MoCl₃ on Si-terminated h-MoSi₂(10-11); rev-vdW-DF2 (remark: the surface itself rearranges; some starts fell apart, so it may be short-lived); shortest Mo–Si bond length between adsorbate and surface: 2.38 angstrom; d_min(Mo_ads-Mo_surf): 2.54 angstrom; shortest Cl–Si bond length between adsorbate and surface: 2.27 angstrom; shortest Cl–Mo bond length between adsorbate and surface: 2.59 angstrom; maximum Mo–Cl bond distance in the adsorbate: 2.62 angstrom